At the r2SCAN level, neutral Ta<sub>Zn</sub> in Ti<sub>2</sub>TaZn<sub>6</sub> (P6/mmm) (27-site supercell) shows an average outward displacement of the defect's nearest neighbors of 0.133 angstrom and a max. displacement of host atoms of 0.142 angstrom. According to r2SCAN, the (110) surface of Sc<sub>5</sub>IrIn<sub>4</sub> (P4/mmm) (film thickness 8.9 Å) (remark: doubtful) has an average DOS within approximately ±0.2 eV of the Fermi level of 0.743 states/eV per atom. According to MS0, a neutral La interstitial in LaGaSe2 (Pm) (24-atom cell) has a calculated ε(lowest unoccupied) − ε(highest occupied) of 0.000 eV. According to r2SCAN, the (001) surface of Ag<sub>8</sub>Zn<sub>2</sub>Ga (C2/m) (film thickness 12.2 Å) has a calculated VBM–CBM gap of 0.00 eV.